DFT results

## orthorhombic Ag1 Au2 In1 (space group F222)
DFT (r2SCAN) results
remark: doubtful: it includes the strain energy of another functional's geometry
alloy formation enthalpy from the I4/mmm parent compounds Au<sub>3</sub>In and Ag<sub>3</sub>In: -43.63 meV/atom